DFT results

With r2SCAN+rVV10, we obtain for Sr<sub>8</sub>As<sub>2</sub>P<sub>3</sub> (Cmmm) a μ<sub>0M</sub> of 0.022 T and a spin polarization of the density of states at the Fermi level of 36 %.
Calculations on Ag<sub>3</sub>Au<sub>2</sub>Zn<sub>4</sub> (C2/m) with r²SCAN yield an average volume of silver atoms by Bader partitioning of 16.8 Å³, an average volume of gold atoms by Bader partitioning of 20.8 Å³ and an average volume of zinc atoms by Bader partitioning of 12.4 Å³.
Calculations on Mg<sub>14</sub>MnCrO<sub>16</sub> (Pmmm) with r2SCAN+U yield an average Bader charge of Mg of 1.74 e, an average Bader charge of Mn of 1.47 e, an average Bader charge of Cr of 1.41 e and an average Bader charge of O of -1.71 e.
With r²SCAN, we obtain for Y<sub>4</sub>HfP<sub>5</sub> (I4/mmm) a density of electronic states at ε<sub>F</sub> of 0.18 per eV per atom.
With r²SCAN, we obtain for La<sub>3</sub>In<sub>2</sub>Ge (P-3m1) an ε<sub>2</sub> at 3 eV excluding the intraband (Drude) term of 12 and an ε<sub>2</sub> at 5 eV excluding the intraband (Drude) term of 6.9.
With r²SCAN, we obtain for FeCo<sub>3</sub> (Pm-3m) a zz component of the Fe electric-field-gradient tensor in its principal axis system of 0.00 ×10²¹ V/m², a zz component of the Co electric-field-gradient tensor in its principal axis system of 2.83 ×10²¹ V/m², a η<sub>Q</sub>(Co) of 0.00, a size of the Co NMR quadrupolar coupling C<sub>Q</sub> of 28.7 MHz and a highest ν<sub>NQR</sub>(Co) of 6.16 MHz.
Calculations on Pr<sub>3</sub>ReO<sub>7</sub> (Cmcm) with r²SCAN yield a zz component of the Re electric-field-gradient tensor in its principal axis system of -15.9 ×10²¹ V/m², a η<sub>Q</sub>(Re) of 0.19, a size of the Re NMR quadrupolar coupling C<sub>Q</sub> of 745 MHz and a highest ν<sub>NQR</sub>(Re) of 222 MHz.
With HSE06, we obtain for BaZnMnTe3 (Cmcm) a calculated E<sub>g</sub> of 1.68 eV.
Calculations on Zr<sub>2</sub>NbAl (P4/mmm) with r²SCAN yield a ρλ figure of merit along the worst transport axis of 22.1 ×10⁻¹⁶ Ω m².
Calculations on Zr<sub>3</sub>Pd<sub>4</sub>Zn<sub>4</sub> (Immm) with r²SCAN yield a small-sphere absorption in water over the 400–700 nm range of 18 μm²/μm³ and a small-sphere absorption in water over the 700–1350 nm range of 4.7 μm²/μm³.
Calculations on Sr2PtAl (Amm2) with r²SCAN yield a ρλ figure of merit along the worst transport axis of 52.2 ×10⁻¹⁶ Ω m².
With r²SCAN, we obtain for Sc<sub>3</sub>MnSi<sub>3</sub> (C2/m) a Mn–Si nearest-neighbor distance of 2.37 Å, a NN Si–Si separation of 2.40 Å and a Sc–Si nearest-neighbor distance of 2.77 Å.
Calculations on SrAuZnSn<sub>2</sub> (I-4m2) with r²SCAN yield a ΔH<sub>f</sub> of -0.46 eV/atom.
Calculations on La<sub>4</sub>SbS<sub>3</sub> (Pmmm) with r2SCAN+rVV10 yield a C44 of 24.4 GPa, a C55 of 82.8 GPa and a C66 of 23.7 GPa.
Calculations on C<sub>14</sub>H<sub>12</sub>BNO<sub>8</sub> (P-1) with r2SCAN+rVV10 yield a calculated E<sub>g</sub> of 3.62 eV.
With r²SCAN, we obtain for Ta2Nb5V (I4/mmm) a zz component of the V electric-field-gradient tensor in its principal axis system of 0.89 ×10²¹ V/m², a η<sub>Q</sub>(V) of 0.07, a size of the V NMR quadrupolar coupling C<sub>Q</sub> of 1.12 MHz and a highest ν<sub>NQR</sub>(V) of 0.240 MHz.
Calculations on BaPt<sub>2</sub>Si<sub>4</sub> (I4/mmm) with r²SCAN yield an ε′(633 nm) of -8.0 and an ε<sub>2</sub> at 633 nm of 17.
Calculations on Fe<sub>2</sub>VO<sub>3</sub>(PO<sub>4</sub>) (Cm) with r2SCAN+U yield a convex hull distance ΔE<sub>hull</sub> of 20 meV atom⁻¹ and a ρ of 3.97 g cm⁻³.
Calculations on ZrRh<sub>2</sub>Pt (P4/mmm) with r²SCAN yield a spectral reflectance R(λ) at 450 nm of 57 %, a spectral reflectance R(λ) at 550 nm of 51 %, a spectral reflectance R(λ) at 633 nm of 46 % and a spectral reflectance R(λ) at 650 nm of 48 %.
Calculations on Mg<sub>6</sub>SnBi<sub>2</sub> (Immm) with r2SCAN+rVV10 yield an ε<sub>2</sub> at 0.5 eV excluding the intraband (Drude) term of 14, an ε<sub>2</sub> at 0.75 eV excluding the intraband (Drude) term of 4.3, an ε<sub>2</sub> at 1 eV excluding the intraband (Drude) term of 4.4, an ε<sub>2</sub> at 1.25 eV excluding the intraband (Drude) term of 5.5, an ε<sub>2</sub> at 1.5 eV excluding the intraband (Drude) term of 6.3 and an ε<sub>2</sub> at 2 eV excluding the intraband (Drude) term of 12.
Calculations on Sr3Ca12La (P4/mmm) with r²SCAN yield a density of electronic states at ε<sub>F</sub> of 1.03 per eV per atom.
Calculations on Ta2Pd8Al (Immm) with r²SCAN yield a Ta-5d N(E<sub>F</sub>) per eV per Ta atom of 0.67, a Pd-4d N(E<sub>F</sub>) per eV per Pd atom of 0.16 and an Al-3p N(E<sub>F</sub>) per eV per Al atom of 0.19.
With HSE06, we obtain for LiCaRhH<sub>6</sub> (F-43m) a calculated direct gap E<sub>g</sub>^dir of 4.78 eV and a calculated E<sub>g</sub>^SOC of 4.02 eV.
With r2SCAN+U, we obtain for MgNiRhO<sub>4</sub> (Imma) a volume dependence of the magnetic moment, ∂ln m/∂ln V of 0.69 and a bulk modulus of elasticity of 170 GPa.
Calculations on Ca<sub>3</sub>Co<sub>2</sub>O<sub>6</sub> (C2/c) with r2SCAN+U yield a C46 of -2.7 GPa.
With HSE06, we obtain for xonotlite (Ca<sub>6</sub>Si<sub>6</sub>O<sub>17</sub>(OH)<sub>2</sub>) (P-1) a calculated direct gap E<sub>g</sub>^dir of 6.25 eV and a calculated E<sub>g</sub>^SOC of 6.25 eV.
With r2SCAN shifted to the HSE06 gap+SOC, we obtain for Pb<sub>7</sub>Cl<sub>2</sub>F<sub>12</sub> (P-6) a long-wavelength index of refraction of 1.96, a high-frequency relative permittivity of 3.84, an index of refraction at 589 nm of 2.01, a birefringence in the long-wavelength limit of 0.031, a birefringence Δn at 589 nm of 0.036 and a constringence of 27.
With r²SCAN, we obtain for Ti<sub>4</sub>Ir<sub>3</sub>Pd (Pmma) an unscreened free-carrier plasma energy ħω_p of 3.29 eV, a lowest unscreened intraband plasma energy over electric-field directions of 2.80 eV, a lowest volume plasmon energy E<sub>p</sub> of 12.14 eV, a solar-weighted absorptance of an optically thick sample of 42 %, a luminous transmittance T<sub>lum</sub> for a 10 nm thin film of 22 % and a width of the energy range where the principal components of Re ε differ in sign of 0.00 eV.
With r2SCAN+U, we obtain for FeV<sub>3</sub>O<sub>8</sub> (C2) a hole mass 8° off the bc-plane normal of 0.84 m₀, a hole eff. mass (b direction) of 0.99 m₀ and a hole effective mass at 8° from the c axis of 3.8 m₀.
With r²SCAN, we obtain for BaCo2AsP (I4mm) a ρλ figure of merit along the worst transport axis of 43.0 ×10⁻¹⁶ Ω m² and a current spin polarization of 40 %.
Calculations on ordered SrIn<sub>0.5</sub>Ga<sub>1.5</sub> (Cm) with r²SCAN yield a density of electronic states at ε<sub>F</sub> of 0.18 per eV per atom.
Calculations on AuCdSb (F-43m) with r²SCAN yield a per-atom electron population of the occupied Au(5d) states of 9.7, a band center ε_5d − E<sub>F</sub> of occupied Au states of -5.35 eV, a per-atom electron population of the occupied Cd(4d) states of 10, a band center ε_4d − E<sub>F</sub> of occupied Cd states of -9.52 eV, a per-atom electron population of the occupied Sb(5s) states of 1.9 and a band center ε_5s − E<sub>F</sub> of occupied Sb states of -9.74 eV.